DFT results

Task: estimate the r2SCAN+rVV10 result for Bi3 S1 Zr5 (space group P63/mcm, no. 193).
Answer: V/N 21.9 Å3/atom

Task: estimate the r²SCAN result for an Al2 S2 Te1(110) slab (space group I41md, no. 109) (remark: on (110), N next to Al, H to S).
Answer: DFT-r2SCAN energy of side-by-side NH3 dissociation products -1.00 eV

Task: estimate the r²SCAN result for Al1 Ca1 Nd1 O6 Ti1 (space group Pc, no. 7).
Answer: crystallographic density Dx 5.40 g/cm^3 and E_hull (compound itself excluded from the hull) 7 meV/atom

Q: What does r2SCAN+rVV10 give for GeSeS (space group I212121)?
A: The compression modulus is 25 GPa.